Calculated properties

HSE06 run on 4H-silicon carbide (P6_3mc, hexagonal), Be-on-Si substitution adjacent to a vanadium-on-Si substitution, 4H polytype, charge -2, spin 1/2, on the hexagonal site of Si and the quasi-cubic site of Si, about Cs symmetry, nucleus: Si with 4 C at 1.87 to 1.91 Å, 3.21 Å from the atom with the most spin, mean of 2 alike (remark: the isotropic part lacks core polarization) finished: isotropic ²⁹Si hyperfine coupling a = -24.9 MHz, axial ²⁹Si hyperfine coupling b (A∥ = a + 2b) = -1.43 MHz
DD-PBE0 on HSE06 geometries run on silicon-I, substitutional Cl, charge 0, spin 1/2, about C1 symmetry, nucleus: Si with 3 Si at 2.30 to 2.31 Å, 4.35 Å from the atom with the most spin (remark: may be spin-contaminated; rough, as it's sensitive to the k-mesh; the isotropic part lacks core polarization) finished: isotropic ²⁹Si hyperfine coupling a = -127 MHz, axial ²⁹Si hyperfine coupling b (A∥ = a + 2b) = -39.2 MHz
r²SCAN on HSE06 geometries run on beta-silicon nitride, Hf-on-Si substitution adjacent to an O-on-N substitution, charge 0, spin 1/2, on the N site with 3 Si at a mean 1.73 Å, about Cs symmetry, nucleus: Si with 1 O at 1.70 Å and 3 N at 1.70 to 1.75 Å, 2.96 Å from the atom with the most spin (remark: this charge is never the stable one; the isotropic part lacks core polarization) finished: isotropic ²⁹Si hyperfine coupling a = -12.5 MHz, axial ²⁹Si hyperfine coupling b (A∥ = a + 2b) = -0.71 MHz
PBEsol on HSE06 geometries run on zircon-type hafnium orthosilicate, antisite Si on the Hf sublattice adjacent to a Ti-on-Hf substitution, charge +1, spin 1/2, about C1 symmetry, nucleus: Si with 4 O at 1.56 to 1.68 Å, 1.68 Å from the atom with the most spin (remark: the isotropic part lacks core polarization) finished: isotropic ²⁹Si hyperfine coupling a = 23.0 MHz, axial ²⁹Si hyperfine coupling b (A∥ = a + 2b) = -0.56 MHz
PBEsol on HSE06 geometries run on tetragonal ZrSiO4 (zirconium orthosilicate) (I4_1/amd, tetragonal), O vacancy adjacent to an interstitial H atom, charge -2, spin 1/2, about C1 symmetry, nucleus: Si with 3 O at 1.70 to 1.72 Å, 2.75 Å from the atom with the most spin (remark: the isotropic part lacks core polarization) finished: isotropic ²⁹Si hyperfine coupling a = 28.3 MHz, axial ²⁹Si hyperfine coupling b (A∥ = a + 2b) = -4.48 MHz
HSE06 run on wurtzite aluminum nitride, Si-on-Al substitution adjacent to the Al vacancy, charge -1, spin 1/2, about C1 symmetry, nucleus: Si with 4 N at 1.68 to 1.81 Å, part of the defect, 5.02 Å from the atom with the most spin (remark: the isotropic part lacks core polarization) finished: isotropic ²⁹Si hyperfine coupling a = -0.36 MHz, axial ²⁹Si hyperfine coupling b (A∥ = a + 2b) = -0.15 MHz
DD-PBE0 on HSE06 geometries run on sinoite (disilicon dinitride oxide), Co-on-Si substitution, charge -2, spin 3/2, about C1 symmetry, nucleus: Si with 1 O at 1.64 Å and 3 N at 1.65 to 1.75 Å, 3.16 Å from the atom with the most spin (remark: the isotropic part lacks core polarization) finished: isotropic ²⁹Si hyperfine coupling a = -0.75 MHz, axial ²⁹Si hyperfine coupling b (A∥ = a + 2b) = -0.38 MHz
PBEsol on HSE06 geometries run on α-quartz silicon dioxide (P3_221, trigonal), Ga-on-Si substitution adjacent to an interstitial Na atom, charge +1, spin 1/2, about C1 symmetry, nucleus: Si with 4 O at 1.60 to 1.62 Å, 3.68 Å from the atom with the most spin (remark: HSE06, which gave the structure, may spread the hole too far; the isotropic part lacks core polarization) finished: isotropic ²⁹Si hyperfine coupling a = 6.26 MHz, axial ²⁹Si hyperfine coupling b (A∥ = a + 2b) = -0.37 MHz